Computed values

At the PBEsol on r²SCAN geometries level, the Zr_W defect in wolfram (W) [Pm-3n] (most stable of the symmetry-inequivalent sites) (remark: not checked against measurements) shows an E_sol(Zr) vs. bulk Zr of 0.35 eV.
According to r²SCAN+rVV10, a loss peak (mostly the O-H stretch of weakly hydrogen-bonded OH bonded to Si) in the infrared difference spectrum (after less before, reacting groups only, field normal to the surface, 20 cm-1 line width) of the step O-Ru(C5H5)* + HCOOH → O-Ru(O2CH)* + CpH (earlier: RuCp2 binds at O-H and loses Cp as CpH) on hydroxylated α-cristobalite SiO2(101) (single silanols, 4.9 OH/nm²) (1.6 nm² per periodic cell) (remark: such values missed their lab check in r2SCAN+rVV10; the product may have lower forms) has a ν̃_harm of 3681 1/cm.
According to PBEsol, Fe_6 cluster adsorbed on Ti(0001) (most favorable adsorption geometry found, cluster unreacted with the surface) (remark: the same calculation in r2SCAN+rVV10 missed its lab check; includes a change of the slab's own moment; a larger cell may hold a lower, longer shape; rests on an intact structure that is metastable against reacting with the surface; the program warned about an electronic state; the slab's magnetism may be an artefact; its magnetic state differs between methods) has a binding energy relative to separate adsorbed clusters of 3 and 3 atoms (positive if bound) of 0.52 eV.
At the ωB97X-D3(BJ) level, the gas-phase metathesis CpMo(CO)₂(C₃H₅) + GeH4 → CpMo(CO)₂H + GeH3CH2CHCH2 shows a r(Mo–C) of the reacting bond in the first reactant of 2.20 Å, a Mayer bond order of the reacting Mo-C bond in the first reactant of 1.98, a Hirshfeld stockholder charge of the first reactant's molybdenum atom of 0.38 e, a Ge–H bond length (reacting bond, second reactant) of 1.53 Å, a Ge-H Mayer BO (reacting bond, reactant 2) of 0.96 and a Hirshfeld atomic charge q(Ge) in the second reactant of 0.24 e.
At the BEEF-vdW on rescaled rev-vdW-DF2 geometries level, near-surface O out-diffusion in Pd(111) (O coverage 5.0 nm⁻² (3 per cell), least strongly bound atom, lowest-energy site at depth 2.15–4.3 Å → lowest-energy subsurface site at depth ≤ 2.15 Å, others stay on the surface) (remark: not checked against measurements) shows a ZPE-uncorrected overall barrier of 0.85 eV.
At the RPBE on rescaled rev-vdW-DF2 geometries level, a single Ti-for-Co substitution in the surface plane of CoSi2(110) with mixed Co/Si termination (remark: the same calculation in rev-vdW-DF2 missed its lab check on pure metals) shows an E_f(Ti_Co) vs. solid Ti and FM bulk Co of 0.32 eV.
According to ωB97M-V/SMD//B3LYP-D4, the scission of the Si-N bond of Si(NHSiH3)(NH2)2-NH2 (a Si3N4 model cluster) by H2PO4⁻ in aqueous solution (3 extra explicit H2O, [etchant] = 1 M, associative pathway) (remark: this method missed its lab check; the change with temperature is unreliable; ωB97M-V's Si-N barriers are far below those from measured etch rates) has a ΔG‡ at 80 °C (maximum rise in G from the reactants or any prior minimum) of 40.0 kJ mol⁻¹, a log10 of the pseudo-first-order Eyring rate constant per bond in s⁻¹ at 80 °C and 1 mol/L etchant of 6.9, a ΔG‡ at 160 °C (maximum rise in G from the reactants or any prior minimum) of 56.3 kJ mol⁻¹ and a log10 of the pseudo-first-order Eyring rate constant per bond in s⁻¹ at 160 °C and 1 mol/L etchant of 6.2.
At the optB88-vdW//rev-vdW-DF2 level, cyclo[CH2CH2CHCHCHCHCHCH] adsorbed on an Al/Cu-terminated η2-CuAl(001) slab (axes b < c < a) (remark: the same calculation in rev-vdW-DF2 missed its lab check on binding energies) shows a G_ads (harmonic), 10 Pa, 200 °C of -1.38 eV, a G_ads (harmonic), 10 Pa, 300 °C of -1.09 eV and a G_ads (harmonic), 10 Pa, 400 °C of -0.80 eV.
At the DD-RSH-CAM level, Gd on Hf's site in 1T-HfS2 [P-3m1] (remark: this method missed its lab check) shows a highest thermodynamically stable charge state of 0.00 e and a lowest stable net charge of -1 e.
According to r²SCAN+rVV10, the etch step CH2F2(g) → CH2F (on 1 O and 1 Y) + F (on 3 Y) (CH2F2 breaking its C-F bond) on bare bixbyite Y2O3(111) (1.94 nm² cell) (remark: charges from the smooth valence density) has a net Bader charge on the atoms originating from the gas at the transition state of -0.20 e and a net charge of the gas-derived atoms from Bader analysis of the adsorbed product state of -0.32 e.
At the HSE06 level, the Si_Ge-N_Ge complex in germanium-I (at the measured lattice, charge 0, spin 1/2, about Cs symmetry, nucleus: Ge with 4 Ge at 2.45 Å, 6.16 Å from the atom with the most spin) (remark: the isotropic part lacks core polarization) shows an isotropic ⁷³Ge hyperfine constant of -9.62 MHz and a uniaxial part (A∥ − A_iso)/2 of the Ge-73 hyperfine tensor of -1.08 MHz.
According to r²SCAN, an O atom (bonded to 3 Ga; 2.70 Å from the defect) at an O vacancy with one H 2.6 Å away (charge -1; as H on metal; the missing O was bonded to 3 Ga; the metals nearest to the vacant site are Ga at 1.4 Å, Ga at 1.6 Å, Ga at 2.2 Å, Ga at 3.4 Å and Zn at 3.4 Å) in amorphous gallium zinc oxide with an atomic Ga:Zn ratio of 2:1 (remark: such values missed their lab check; a learned potential made the glass; metals trap two of the electrons) has a C_Q(¹⁷O) of 4.93 MHz and a quadrupolar asymmetry parameter ηQ of 0.50.
According to r²SCAN+rVV10, NaCl-type GaN with 25% Zn and 8.33% W substitution on the cation sublattice (unstressed, disorder represented by a single Ga32Zn12W4N48 quasirandom cell) (remark: the same calculation in HSE06 missed its lab check) has a theoretical E_gap (counting any defect levels) of 1.27 eV.
At the r²SCAN level, V_Ga near the interface of Al2O3 with the As-terminated (001) face of In0.5Ga0.5As (5.4 Å into the In0.5Ga0.5As from interface 1, the upper As-terminated (001) face of In0.5Ga0.5As against Al2O3, at a site bonded to 4 As, Fermi level at the VBM of In0.5Ga0.5As, against α-Ga) (remark: one site in one model; not checked against measurements) shows a defect formation energy in charge state -2 of 3.47 eV and a defect formation energy in charge state -3 of 3.82 eV.
At the r²SCAN molecular dynamics level, the recoil ejection of TiO from the surface of initially bare TiN(100), then modified (N replaced by O: 11.2 per nm²) (kick along the outward normal to the group TiO as a whole with ligands that it shared with its neighbours, which has 4 Ti-O and 3 O-Ti bonds to the surface and whose Ti lies 0.88 Å below the highest atom, 0.71 nm² cell at 0 K, one trajectory after a recoil of 7.328 eV, the departing fragment being the kicked atoms with any ligands that hung on them, less any that have broken away) shows a rise of the departing fragment at a time of 175.71 fs of 4.24 Å and a rise of the departing fragment at a time of 178.51 fs of 4.27 Å.
According to r²SCAN ΔSCF on HSE06 geometries, an O atom (bonded to 1 H at 1.00 Å, 1 Zn at 1.97 Å, 1 Ga at 2.02 Å and 1 In at 2.35 Å; bonded to the added H; 1.6 Å into the amorphous In3GaZn2O8 from the interface) at an O vacancy with added H (charge +3; 0.9 Å into the amorphous In3GaZn2O8 from the interface) in a stack of amorphous In3GaZn2O8 capped with amorphous Al2O3 (remark: atoms' shifts narrowly missed their lab check; one small model of the interface; includes a wider rearrangement of the stack; atoms move off their sites; the passivant doesn't stay bonded at the defect) has an O 1s core-level shift with respect to the mean binding energy in the interior of a-In3GaZn2O8 without the defect of 2.11 eV.